Simulation summary

- interstitial H in amorphous In-Ga-Sn-Zn oxide (In:Ga:Sn:Zn = 2:1:1:2), 145-atom sample no. 6: DD-PBE0 + transition-state theory with r2SCAN prefactors (remark: a learned potential made the glass; the activation energy is too high, to judge by measurements on In-Ga-Zn oxides) log10(D [cm²/s]) (q = +1, T = 100 °C) -22.4, log10(D [cm²/s]) (q = +1, T = 200 °C) -17.6, log10(D [cm²/s]) (q = +1, T = 300 °C) -14.5, log10(D [cm²/s]) (q = +1, T = 400 °C) -12.4